DFT results

Q: What does PBE give for a (010)-oriented surface of ordered Mg0.25Cd0.25Zn0.5O (Amm2) (4.0 Å thick film)?
A: The surface formation energy is 2.38 J m⁻².

Q: What does PBE give for a (111)-oriented surface of bcc molybdenum (5.4 Å thick film) (remark: doubtful: it includes the strain energy of another functional's geometry)?
A: The surface formation energy is 3.12 J m⁻².
In the lab, Mo (Im-3m) shows a mean surface energy of 1.96 J/m² (solid-vapor, at the melting point).

Task: estimate the PBE result for the (100) surface of Al6P3As2Sb (C2) (6.0 Å film) (remark: doubtful: it includes the strain energy of another functional's geometry).
Answer: surface formation energy 0.80 J m⁻²

Task: estimate the LDA result for a (010)-oriented surface of ordered Sn0.5Si0.5O2 (Cmmm) (15.9 Å thick film).
Answer: surface formation energy 1.51 J m⁻²

Q: What does PBEsol give for a (100)-oriented surface of bct tin (I4/mmm) (7.9 Å thick film)?
A: The surface formation energy is 0.63 J m⁻².
When Sn (phase not stated) is measured, the mean surface energy is 0.68 J/m² (at melting point).

Task: estimate the MACE-MPA-0 (machine-learned potential) result for a (001)-oriented surface of AgAl3 (C2/m) (5.0 Å thick film).
Answer: surface formation energy 0.64 J m⁻²

Q: What does PET-OMat-S (machine-learned potential) give for a (10-10)-oriented surface of RhCo (R-3m) (6.1 Å thick film)?
A: The surface formation energy is 2.24 J m⁻².

Q: What does LDA give for a (001)-oriented surface of rock-salt lutetium bismuthide (Fm-3m) (6.2 Å thick film) (remark: doubtful: it includes the strain energy of another functional's geometry)?
A: The surface formation energy is 0.67 J m⁻².

Q: What does SevenNet-0 (machine-learned potential) give for a (010)-oriented surface of Ta4WTiC6 (C2/m) (4.7 Å thick film)?
A: The surface formation energy is 3.02 J m⁻².

Q: What does PBEsol give for a (100)-oriented surface of KAgTe (P4/nmm) (9.4 Å thick film)?
A: The surface formation energy is 0.30 J m⁻².

Task: estimate the PET-OMAD-S+D3(BJ) (machine-learned potential) result for a (111)-oriented surface of magnesium phosphide (Mg3P2) (Pn-3m) (13.8 Å thick film).
Answer: surface formation energy 0.68 J m⁻²

Q: What does PBE give for a (0001)-oriented surface of A-type lutetium oxide (P-3m1) (17.2 Å thick film) (remark: doubtful: it includes the strain energy of another functional's geometry)?
A: The surface formation energy is 0.61 J m⁻².